Computed values

cubic Be$_4$P$_6$N$_{12}$Te (space group I-43m); DFT-HSE06; B (HSE06) 170 GPa; shear modulus (HSE06) 113 GPa; HSE06 Young's modulus 277 GPa
WB2P4 (space group P63mc); DFT-HSE06; B (HSE06) 171 GPa; shear modulus (HSE06) 139 GPa; HSE06 Young's modulus 329 GPa
Nd2ZnTiO6 (space group P21/c); DFT-HSE06; B (HSE06) 175 GPa; shear modulus (HSE06) 76 GPa; HSE06 Young's modulus 200 GPa